Task: estimate the r2SCAN+rVV10 result for C7H6FNO (P21/c).
Answer: energy offset between the first and second valence bands 0.00 eV

Q: What does r2SCAN+rVV10 give for RbBaVSe4 (P21/m)?
A: The energy offset between the first and second valence bands is 0.09 eV.

Task: estimate the r2SCAN+rVV10 result for RbK2TlI4 (#10).
Answer: energy offset between the first and second valence bands 0.42 eV

Q: What does r2SCAN meta-GGA give for Na2PdH4 (#139)?
A: The energy offset between the first and second valence bands is 0.63 eV.

Q: What does r2SCAN meta-GGA give for Ca3As2F (#15)?
A: The energy offset between the first and second valence bands is 0.00 eV.

Task: estimate the r2SCAN+rVV10 result for Cs3PrHo2S6 (#12).
Answer: energy offset between the first and second valence bands 0.00 eV

Q: What does r2SCAN meta-GGA give for Na3MoO3F3 (R3)?
A: The energy offset between the first and second valence bands is 0.05 eV.

Task: estimate the r2SCAN+rVV10 result for Cs3TlTe4 (#71).
Answer: energy offset between the first and second valence bands 0.15 eV

Task: estimate the r2SCAN+rVV10 result for Na2ZrGeTe4 (#10).
Answer: energy offset between the first and second valence bands 0.88 eV

Task: estimate the r2SCAN meta-GGA result for Ca2CeZrP4 (#10).
Answer: energy offset between the first and second valence bands 0.00 eV

Task: estimate the r2SCAN meta-GGA result for Zn3Al2S6 (#146).
Answer: energy offset between the first and second valence bands 0.16 eV

Q: What does r2SCAN meta-GGA give for InSb2O4Cl (P4/mmm)?
A: The energy offset between the first and second valence bands is 1.17 eV.

Task: estimate the r2SCAN+rVV10 result for WMo3Te4Se4 (#156).
Answer: energy offset between the first and second valence bands 0.16 eV

Task: estimate the r2SCAN+rVV10 result for K3Y3TiSe8 (R-3m).
Answer: energy offset between the first and second valence bands 0.00 eV

Q: What does r2SCAN+rVV10 give for C32H28N2O6S2 (#2)?
A: The energy offset between the first and second valence bands is 0.08 eV.

Task: estimate the r2SCAN+rVV10 result for Ca3BiSb (#59).
Answer: energy offset between the first and second valence bands 0.49 eV

Task: estimate the r2SCAN+rVV10 result for Cs3PbIn3Br8 (R-3m).
Answer: energy offset between the first and second valence bands 0.04 eV

Task: estimate the r2SCAN+rVV10 result for IOCl (#14).
Answer: energy offset between the first and second valence bands 0.00 eV

Task: estimate the r2SCAN+rVV10 result for NaOH·4H2O (#5).
Answer: energy offset between the first and second valence bands 0.02 eV

Q: What does r2SCAN meta-GGA give for Cs3NaMg2Pb2 (#6)?
A: The energy offset between the first and second valence bands is 0.15 eV.

Task: estimate the r2SCAN meta-GGA result for Pr2Ti2O5S2 (I4/mmm).
Answer: energy offset between the first and second valence bands 0.00 eV

Q: What does r2SCAN meta-GGA give for BaH2TeO2F4 (#31)?
A: The energy offset between the first and second valence bands is 0.00 eV.

Task: estimate the r2SCAN+rVV10 result for SrHgBr4 (#88).
Answer: energy offset between the first and second valence bands 0.00 eV

Task: estimate the r2SCAN meta-GGA result for TaVIr2Ge2 (Pm).
Answer: energy offset between the first and second valence bands 0.01 eV

Task: estimate the r2SCAN meta-GGA result for zinc tungstate (#14).
Answer: energy offset between the first and second valence bands 0.52 eV

Q: What does r2SCAN+rVV10 give for Au3TaSe4 (#215)?
A: The energy offset between the first and second valence bands is 0.00 eV.

Task: estimate the r2SCAN meta-GGA result for Ba2Ge5Si3O18 (#174).
Answer: energy offset between the first and second valence bands 0.08 eV

Task: estimate the r2SCAN meta-GGA result for CsNdNb2O7 (#123).
Answer: energy offset between the first and second valence bands 0.00 eV

Q: What does r2SCAN meta-GGA give for K3GaH6 (Cmc21)?
A: The energy offset between the first and second valence bands is 0.06 eV.

Q: What does r2SCAN meta-GGA give for Cu3AuS2 (#166)?
A: The energy offset between the first and second valence bands is 0.00 eV.

Q: What does r2SCAN meta-GGA give for Sr2CdO2Br2 (#12)?
A: The energy offset between the first and second valence bands is 0.03 eV.

Q: What does r2SCAN+rVV10 give for Pb2I3Br (#186)?
A: The energy offset between the first and second valence bands is 0.00 eV.